Simulation summary

DFT (PBEsol) predicts that Ga3B3As4Sb2 (P3m1) has an elastic constant C44 of 45.37 GPa, a Poisson's ratio (Hill average) of 0.252, a Vickers hardness (empirical estimate) of 7.341 GPa, a longitudinal speed of sound in a polycrystal of 5.131 km/s, a transverse speed of sound in a polycrystal of 2.956 km/s and an elastic Debye temperature of 362.9 K.

DFT (r2SCAN) gives Zn3CdIn2P2N8 (P1) a mean distance from Cd to its 4 nearest neighbours of 2.210 Å.